Within DD-RSH-CAM, Nb on Al's site in ScAl7N8 [Cm] (an ordered alloy, on the 2a site with 4 N neighbours at a mean 1.91 Å) is found to have a distance between Nb and its nearest neighbor N in the +2 charge state of 1.92 angstrom, a displacement of Nb from the lattice site in charge state +2 of 0.04 angstrom, a distance between Nb and its nearest neighbor N in the +1 charge state of 1.96 angstrom, a displacement of Nb from the lattice site in charge state +1 of 0.08 angstrom, a distance between Nb and its nearest neighbor N in the 0 charge state of 2.07 angstrom and a displacement of Nb from the lattice site in charge state 0 of 0.24 angstrom.